formula	symmetry	functional	smallest first-neighbour distance of rhodium [angstrom]	distance from Rh to its farthest first-shell neighbor [angstrom]
RhCoTa	C2/m	DFT-r2SCAN	2.627	2.788